Computed values

DFT-PBE gives ZrAs in P6_3/mmc (initial structure: NiAs type) a calculated density of 6.555 g cm⁻³, an average nearest-neighbor distance of 2.764 Å, a unit-cell parameter a of 3.820 Å, a lattice parameter c of 6.662 Å and a minimum distance from Zr to any other atom of 2.764 Å.